Calculated properties

Task: estimate the HISS result for a Si dangling bond with three O back bonds near the interface of SiO2 on 4H-SiC{0001} polar faces (4.6 Å into the amorphous SiO2 from interface 1, the Si face, (0001), of 4H-SiC against SiO2, total charge 0, reaction: Si• + NH3 → Si-NH2 + H) (remark: one path at one site in one model; the bonds that change differ from those named; not checked against measurements).
Answer: reverse energy barrier 0.76 eV